Computed values

The band of the Si-O stretch of OH bonded to Si (mixed with the motion of the slab's own bonds; 4 modes per cell) at the reacting site after the step O-H* + SiMe3(NEt2) → O-SiMe2(NEt2)* + CH4 on amorphous SiO$_{2}$ surface carrying 4.1 × 10¹⁴ OH/cm² (cell covering 1.5 square nanometres) was studied in r²SCAN+rVV10 (remark: such values missed their lab check in r2SCAN+rVV10; one small patch, and a learned potential made the glass; the product may have lower forms), where its lowest harmonic frequency in the band equals 928 cm^-1, its highest harmonic normal-mode frequency within the band equals 1004 cm^-1, its harmonic IR band position for out-of-plane polarization equals 987 cm^-1 and its ω$_{harm}$ (E ∥ surface) equals 955 cm^-1.